Simulation summary

compound; symmetry; functional; result; experimental value
C9H18N2O3S; P-1; r²SCAN+rVV10; calculated Eg^dir 4.61 eV; -
Ni-Rh-Cu compound Ni4RhCu4; I4/mmm; r2SCAN; "Cu–Cu nearest-neighbor distance 2.49 Å; shortest Ni–Cu bond length 2.52 Å; shortest Ni–Rh bond length 2.52 Å"; -
calcium gold germanide (Ca2Au6Ge3); P-62m; r2SCAN; "real relative permittivity (n² − k²) at 633 nm -6.2; ε2 at 633 nm 20"; -
In2Ba3TeO9; P-3m1; r2SCAN; "indium electric field gradient (Vzz) 3.23 ×10²¹ V/m²; In quadrupolar asymmetry parameter ηQ 0.00; magnitude of the In quadrupole coupling constant 60.4 MHz; maximum indium nuclear quadrupole resonance (NQR) frequency 10.1 MHz; tellurium electric field gradient (Vzz) 0.95 ×10²¹ V/m²; Te quadrupolar asymmetry parameter ηQ 0.00"; -
HfP2S7; Fddd; r²SCAN+rVV10; "shortest P–S bond length 2.01 Å; shortest Hf–S bond length 2.61 Å"; -
Mg-Ir-Ga compound MgIrGa4; C2/m; r2SCAN; worst-axis ρ0λ 43.5 ×10⁻¹⁶ Ω m²; -
ytterbium neptunium oxide (Yb2NpO6); P42/mnm; r²SCAN+U; "absolute local spin moment on Yb including SOC 0.85 Bohr magnetons; absolute local spin moment on Np including SOC 0.99 Bohr magnetons; total spin moment M_spin with spin–orbit coupling (SOC) 0.87 μB per formula unit"; -
vanadium oxide (VO2); Pbca; r²SCAN+U; "TC 169 K; mean-field ordering temperature 215 K; asymptotic Curie temperature 215 K; energy width of the spin-wave spectrum 168 meV; spin stiffness D 245 meV Å²; magnetic exchange stiffness (Aex) 3.2 pJ/m"; VO2 (rutile, P42/mnm): Curie-Weiss temperature = -720 K (magnetic susceptibility)